First-principles data

Calculations on a neutral Zr-on-Nb antisite in Zr2TiNbN4 (space group P-6m2, #187) (simulation box of 72 atoms) with HSE06 yield a density of states within about 0.4 eV of the Fermi level of 0.295 states/eV per atom.
With HISS, we obtain for the (0 0 1) face of Tl2HgSiTe4 (space group I-42m, #121) (film thickness 14.0 Å) a work function of 5.54 eV.